Task: estimate the r2SCAN on HSE06 geometries result for a pair made of a B dopant on a C site and a Cl dopant on a C site in 4H-SiC [P63mc] (4H polytype, charge -1, spin 1/2, on the hexagonal site of C and the quasi-cubic site of C, about C1 symmetry, nucleus: C with 4 Si at 1.84 to 1.90 Å, 1.84 Å from the atom with the most spin) (remark: in a test radical the isotropic part was over 25% off the all-electron value).
Answer: isotropic ¹³C hyperfine coupling a 39.5 MHz and axial ¹³C hyperfine coupling b (A∥ = a + 2b) 2.30 MHz

Q: What does PBEsol on HSE06 geometries give for a pair made of B at a substitutional site and Mg at a substitutional site in cubic diamond (C) (charge 0, spin 1/2, about Cs symmetry, nucleus: C with 4 C at 1.50 to 1.56 Å, 1.5 Å from the atom with the most spin, mean of 2 alike)?
A: The isotropic ¹³C hyperfine coupling a is -9.00 MHz, the axial ¹³C hyperfine coupling b (A∥ = a + 2b) is 2.16 MHz and the net spin on the atom (in its Voronoi cell) is 0.012 electrons.